[r2SCAN+U] Lu2NiO4 (P21/c): calculated least direct gap = 3.46 eV
[PBEsol] Fe3BeSi2 (P-3m1): shear modulus = 144.9 GPa, Young's modulus = 365 GPa